gas-phase abstraction Rh(EtCp)(CO)2 + Cl → Rh(cyclo[C(CH2CH2)CHCHCHCH])(CO)2 + HCl / transition-state theory with Eckart tunneling on PBE0-D3(BJ)//ωB97X-D3(BJ) (remark: not checked against measurements; the pair may be trapped as a complex) / log10 of the rate constant in cm³ molecule⁻¹ s⁻¹ (100 °C, high-pressure limit): -9.4 / log10 of the rate constant in cm³ molecule⁻¹ s⁻¹ (200 °C, high-pressure limit): -9.5 / log10 of the rate constant in cm³ molecule⁻¹ s⁻¹ (300 °C, high-pressure limit): -9.7 / log10 of the rate constant in cm³ molecule⁻¹ s⁻¹ (400 °C, high-pressure limit): -9.9
exchange reaction ZnCl₂(g) + SiH₂I₂(g) → ZnClI(g) + SiH₂ClI(g) / transition-state theory with Eckart tunneling on PBE0-D3(BJ)//ωB97X-D3(BJ) (remark: not checked against measurements) / log10 of the rate constant in cm³ molecule⁻¹ s⁻¹ (100 °C, high-pressure limit): -18.1 / log10 of the rate constant in cm³ molecule⁻¹ s⁻¹ (200 °C, high-pressure limit): -17.2 / log10 of the rate constant in cm³ molecule⁻¹ s⁻¹ (300 °C, high-pressure limit): -16.6 / log10 of the rate constant in cm³ molecule⁻¹ s⁻¹ (400 °C, high-pressure limit): -16.2